Calculated properties

Formula & Theory & ΔEv (film relative to the substrate) [eV] & ΔEc (film relative to the substrate) [eV] \\
\hline
P63/mmc YSF(10-10) on P-4m2 AlGaAs2(100) [zincblende (110)] & r2SCAN+rVV10 with HSE06 band edges & -1.78 & -0.000927 \\